## VW3CN3 [No. 25]
PET-OMat-S (machine-learned potential) results
bulk modulus K: 359 GPa

## ordered Ge0.5Si5.5C [No. 160], -1.6% [0001] uniaxial strain
SevenNet-0 (machine-learned potential) results
frequency of the lowest Γ-point optical mode (negative values denote imaginary frequencies): 52.76 cm⁻¹

## CaTl2I4 [No. 12], -3.6% [010] uniaxial strain
GW (G0W0 from r²SCAN) results
calculated smallest direct gap: 4.403 eV

## HfNbMo2C4 [Cmmm]
GGA-PBEsol results
Debye temperature Θ_D from the average sound velocity: 676.3 K